Calculated properties

## Zr₄N in Pm-3m, substitutional C impurity at the N site (C_N), 1-in-8 replacement
DFT (PBEsol) results
ΔE_sub: 2.54 eV

## Co₂HfSi₂ in I4/mmm, substitutional As impurity at the Co site (As_Co), 1-in-10 replacement
r²SCAN+rVV10 results
ΔE_sub: 3.40 eV

## La4Zn3Si5 in P-6m2, Ag substituting for Zn (site 1 of 2), 1 in 9
DFT (PBEsol) results
remark: doubtful
ΔE_sub: 0.39 eV

## UCo3 in C2/m, Ni substituting for Co (site 1 of 3), 1 in 27
DFT (r2SCAN) results
ΔE_sub: -0.25 eV

## stannite Cu₂HgSnSe₄ in I-42m, substitutional Bi impurity at the Sn site (Bi_Sn), 1-in-5 replacement
rev-vdW-DF2 results
remark: doubtful: it includes the strain energy of another functional's geometry
ΔE_sub: 0.75 eV

## HfFe5 in F-43m, Cu substituting for Fe (16-fold site), 1 in 20
DFT (r2SCAN) results
ΔE_sub: 1.06 eV

## spinel cadmium indate, substitutional Co impurity at the In site (Co_In), 1-in-8 replacement
r²SCAN+rVV10 results
ΔE_sub: 1.91 eV

## MgAg₂GeS₄ in I-4, substitutional Pb impurity at the Ge site (Pb_Ge), 1-in-5 replacement
PET-MAD-S 1.6 (machine-learned potential) results
ΔE_sub: 1.12 eV

## Y5ScSb6 in C2/m, Ge substituting for Sb (site 2 of 2), 1 in 18
DFT (PBEsol) results
ΔE_sub: 0.96 eV

## Nb₂C (niobium subcarbide) in P-3m1, substitutional Ag impurity at the Nb site (Ag_Nb), 1-in-18 replacement
DFT (r2SCAN) results
ΔE_sub: 3.07 eV

## Zr₂Pd₂InSb in I-42d, substitutional Cu impurity at the Pd site (Cu_Pd), 1-in-8 replacement
BEEF-vdW results
remark: doubtful: it includes the strain energy of another functional's geometry
ΔE_sub: 1.46 eV

## Ru2B3 in P63/mmc, Se substituting for B (6-fold site), 1 in 24
DFT (r2SCAN) results
ΔE_sub: 4.24 eV